First-principles data

Compound & System & Method & Remark & Result \\
\hline
SiH2Cl2* → SiHCl2* + H* step on IrSi(011) with Si termination, axes b < a < c, and 8.9 Cl per nm² preadsorbed & 1.57 nm² cell & harmonic transition-state theory on rev-vdW-DF2 & this method missed its lab check on clean surfaces' barriers; the layer rearranges into a higher form than its reference, and a lower one may exist; an adsorbed state may be short-lived & base-10 logarithm of the per-site reverse rate constant in s⁻¹ at 300 °C and unit coverages -1.0 \\
the reaction Ir(cyclo[C(CH2)CHCHCHCH])(cod)* → Ir(cod)* + cyclo[C(CH2)CHCHCHCH]* on Ir(100) & cod: 1,5-cyclooctadiene & harmonic transition-state theory on rev-vdW-DF2 & this method missed its lab check on barriers & base-10 logarithm of the per-site reverse rate constant in s⁻¹ at 300 °C and unit coverages -0.1 \\
reaction Hf(N(CH3)2)2CpN* → Hf(N(CH3)2)2(Cp)* + N* on Hf/N-terminated HfN(100) & - & harmonic transition-state theory on r2SCAN+rVV10//rev-vdW-DF2 & the same calculation in rev-vdW-DF2 missed its lab check on barriers; a lower minimum than the products' lies just after the saddle; only an estimate, as no saddle converged & base-10 logarithm of the per-site reverse rate constant in s⁻¹ at 300 °C and unit coverages 9.1 \\
the reaction RuH2* + H* → RuH* + H2* on Al/Ru-terminated RuAl(110) & - & harmonic transition-state theory on r2SCAN+rVV10//rev-vdW-DF2 & the same calculation in rev-vdW-DF2 missed its lab check on barriers; probably too high; only an estimate, as no saddle converged; the slab's lower magnetic state isn't used & base-10 logarithm of the per-site reverse rate constant in s⁻¹ at 300 °C and unit coverages 3.0 \\
CH3OH* → CH2OH* + H* on Mo(321) precovered with 9.0 CO/nm² & 1.11 nm² cell & harmonic transition-state theory on RPBE//rev-vdW-DF2 & the layer rearranges into a higher form than its reference, and a lower one may exist; the layer has a lower arrangement that the search missed; the search may have missed a lower arrangement of the layer & base-10 logarithm of the per-site reverse rate constant in s⁻¹ at 300 °C and unit coverages 2.7 \\
step Al(N,N'-dimethylacetamidinate)(C2H5)2* → Al(C2H5)2* + N,N'-dimethylacetamidinate* on Al-terminated NiAl(100) & Me-amd: N,N'-dimethylacetamidinate & harmonic transition-state theory on optB88-vdW//rev-vdW-DF2 & the same calculation in rev-vdW-DF2 missed its lab check on barriers & base-10 logarithm of the per-site reverse rate constant in s⁻¹ at 300 °C and unit coverages 5.8; log10 of the reactive sticking probability at 300 °C 0.0 \\
reaction Rh(CH3C(O)CHC(CH2)O)(cod)* → Rh(cod)* + CH3C(O)CHC(CH2)O* on Rh(100) & cod: 1,5-cyclooctadiene & harmonic transition-state theory on RPBE//rev-vdW-DF2 & the saddle has no imaginary mode on a rigid slab; the barrier may be too low, as DFT didn't follow the whole path & base-10 logarithm of the per-site reverse rate constant in s⁻¹ at 300 °C and unit coverages 4.4 \\
the reaction SiH2I2* → SiH2I* + I* on Si-terminated tetragonal MoSi2(112) precovered with 14.5 F per nm² & 1.24 nm² cell & harmonic transition-state theory on RPBE//rev-vdW-DF2 & the surface itself rearranges; the layer rearranges into a higher form than its reference, and a lower one may exist; the layer has a lower arrangement that the search missed; may include a further rebuilding of the surface; only an estimate, as no saddle converged & base-10 logarithm of the per-site reverse rate constant in s⁻¹ at 300 °C and unit coverages -23.7 \\
splitting of surface-bound SiH2I2 into surface-bound SiHI2 and one hydrogen adatom on the Si termination of C54-TiSi2(111) precovered with CH3CH(CH3)O at an areal density of 4.4 nm⁻² & 1.36 nm² cell & harmonic transition-state theory on rev-vdW-DF2 & this method missed its lab check on clean surfaces' barriers; the surface itself rearranges; the layer rearranges into a higher form than its reference, and a lower one may exist; the layer has a lower arrangement that the search missed; counts from the reactant's rearranged layer; the top may be too high, as its layer is in a higher form than the reactant's; the search may have missed a lower arrangement of the layer & base-10 logarithm of the per-site reverse rate constant in s⁻¹ at 300 °C and unit coverages 0.0 \\
surface reaction HCl(ads) → Cl(ads) + H(ads) on Ni(111) & - & harmonic transition-state theory on RPBE//rev-vdW-DF2 & the path may rise further; only an estimate, as no saddle converged & base-10 logarithm of the per-site reverse rate constant in s⁻¹ at 300 °C and unit coverages 3.0; log10 of the reactive sticking probability at 300 °C -2.2 \\
Ta(NH)I3* → TaNI3* + H* on the N-terminated ε-TaN(10-11) surface & - & harmonic transition-state theory on optB88-vdW//rev-vdW-DF2 & the same calculation in rev-vdW-DF2 missed its lab check on barriers; further bonds break past the saddle & base-10 logarithm of the per-site reverse rate constant in s⁻¹ at 300 °C and unit coverages -13.6 \\
reaction SiH3CH3* → CH3* + SiH3* on Si-terminated PtSi(011) (axes b < a < c) precovered with 3.8 CH3 per nm² & 1.58 nm² cell & harmonic transition-state theory on RPBE//rev-vdW-DF2 & - & base-10 logarithm of the per-site reverse rate constant in s⁻¹ at 300 °C and unit coverages -11.8; log10 of the reactive uptake coefficient at 300 °C, excluding site blocking by the layer -19.8 \\
dissociation of adsorbed cyclo[C(CH2CH3)(SiI2)CHCHCHCH] into adsorbed EtCp and SiI2 on the Co/Si-terminated (110) surface of CoSi2 & - & harmonic transition-state theory on rev-vdW-DF2 & this method missed its lab check on barriers; an adsorbate has partly split & base-10 logarithm of the per-site reverse rate constant in s⁻¹ at 300 °C and unit coverages 5.3 \\
reaction Al(EtCp)(CH3)* → Al(CH3)* + (EtCp)* on Al-terminated Ni2Al3(10-11) & - & harmonic transition-state theory on optB88-vdW//rev-vdW-DF2 & the same calculation in rev-vdW-DF2 missed its lab check on barriers & base-10 logarithm of the per-site reverse rate constant in s⁻¹ at 300 °C and unit coverages 3.5 \\
SiH3CH3* → CH3* + SiH3* on Cl-precovered (6.9 nm⁻²) Ni/Si-terminated NiSi(111) & 1.16 nm² cell & harmonic transition-state theory on optB88-vdW//rev-vdW-DF2 & the same calculation in rev-vdW-DF2 missed its lab check on clean surfaces' barriers; the layer rearranges into a higher form than its reference, and a lower one may exist; the barrier may be too high, as the path starts above the reactants' lowest state; the saddle has no imaginary mode on a rigid slab & base-10 logarithm of the per-site reverse rate constant in s⁻¹ at 300 °C and unit coverages -6.2 \\
CH3C(CH2)CH2(ads) → CH3C(CH)CH2(ads) + H(ads) on Al/Cu-terminated θ-CuAl2(101) & - & harmonic transition-state theory on RPBE//rev-vdW-DF2 & - & base-10 logarithm of the per-site reverse rate constant in s⁻¹ at 300 °C and unit coverages 4.7 \\